Calculated properties

PBEsol run on YTaO4 (space group I-4m2, tetragonal) finished: wavenumber of the lowest-lying optical phonon at the Brillouin zone centre (negative if imaginary) = -37.04 cm^-1, one-third of the trace of the high-frequency dielectric tensor = 4.470, long-wavelength index of refraction (isotropic average) = 2.114, birefringence n∥ − n⊥ relative to the optic axis = -0.109